Computed values

crystal & symmetry & system & functional & remark & ΔE_sub [eV] \\
\hline
LaRh2Zn5 & #71 & In incorporated on the Zn sublattice (InZn) (9-fold site), site fraction 1/20 & MS0 & doubtful: it includes the strain energy of another functional's geometry & -0.08 \\
KNa2VO4 & I-42m & Hg substituting for Na, 1 in 8 & SOGGA & doubtful: it includes the strain energy of another functional's geometry & 3.51 \\
Ca2Ni3GaSi4 & C222 & Co substituting for Ni (4-fold site), 1 in 9 & HSE06 & - & 1.15 \\
Sc2RhGa3 & P63/mmc & Cd substituting for Ga, 1 in 18 & SG4 & doubtful: it includes the strain energy of another functional's geometry & 1.12 \\